Q: What does SCAN+rVV10 give for trigonal PtIr₂ [P-3m1]?
A: The density of states within about 0.2 eV of the Fermi energy is 0.980 states/eV per atom and the mean Fermi velocity ⟨vF⟩ is 5.543 10⁵ m/s.

Task: estimate the HSE06 result for orthorhombic Mg₅Y [Cmmm].
Answer: softest optical mode frequency at q = 0 (negative if unstable) 139.0 1/cm

Q: What does PBEsol give for tetragonal VGeO₄ [I-4] (under uniaxial strain of -1% in the [001] direction) (remark: without LO-TO splitting)?
A: The highest Γ-point phonon frequency is 833 1/cm.

Task: estimate the PBEsol result for monoclinic Sc₂InAl₃N₆ [Pm].
Answer: transverse acoustic velocity vT in polycrystalline form 5.435 km/s and Debye temperature from elastic constants 831.9 K

Q: What does GW (G0W0@r2SCAN) give for hexagonal diamond Si (ε_biax = +2% in the (11-20) plane)?
A: The calculated direct gap Eg,dir is 1.668 eV.
When unstrained Si (Fd-3m) is measured, the smallest direct gap is 3.4 eV (300 K).

Q: What does PET-OMat-S+D3(BJ) (machine-learned potential) give for SrLi2GeS2Se2 [C2] (+1% biaxial strain in the (001) plane)?
A: The atomic volume is 22.1 Å^3/atom.

Task: estimate the r²SCAN result for rhombohedral AuSbSe₂ [R-3m].
Answer: density of states within about 0.2 eV of the Fermi energy 0.296 states/eV per atom and mean Fermi velocity ⟨vF⟩ 8.026 10⁵ m/s

Task: estimate the r²SCAN result for MgZnSSe [P-4m2] (+1% biaxial strain in the (001) plane).
Answer: static dielectric constant κ 7.9

Q: What does HSE03+SOC give for trigonal La₂C [P-3m1] (lattice fixed to that of Y₂C)?
A: The calculated band gap Eg is 0.00 eV.

Q: What does PET-OMAD-S (machine-learned potential) give for rhombohedral ScRhZnCd₃ [R3m]?
A: The formation energy from the elements is -0.16 eV/atom.

Task: estimate the PBEsol result for tetragonal AgLaSn [I4/mmm].
Answer: intraband plasma frequency ωp (isotropic average) 2.910 eV, free-carrier plasma energy in the ab plane 2.666 eV, c-axis Drude plasma frequency 3.346 eV, direction-averaged ρλ 17.73 10⁻¹⁶ Ω m², ρλ figure of merit for basal-plane transport 21.82 10⁻¹⁶ Ω m² and product of resistivity and electron mean free path along the c direction 12.90 10⁻¹⁶ Ω m²

Task: estimate the HSE06 result for tetragonal Rb₂MgSiSe₄ [I-42m] (remark: without LO-TO splitting).
Answer: highest Γ-point phonon frequency 427 1/cm

Q: What does PBEsol give for Mg6Ga3Si2Ge [C2] (-1.6% biaxial strain in the (001) plane)?
A: The calculated band gap Eg is 0.00 eV.

Q: What does PBEsol give for triclinic Te₅Se [P1]?
A: The atomic volume is 30.6 Å^3/atom.

Q: What does SG4 give for monoclinic PtAu₃ [C2/m] (ε_biax = +2.4% in the (001) plane) (remark: doubtful: the average over energy may be far from the value at the Fermi level itself, and can even change the other way)?
A: The density of states within about 0.2 eV of the Fermi energy is 0.389 states/eV per atom.

Task: estimate the HISS result for tetragonal La₃RuZn₂ [P4/mmm].
Answer: calculated band gap Eg 0.00 eV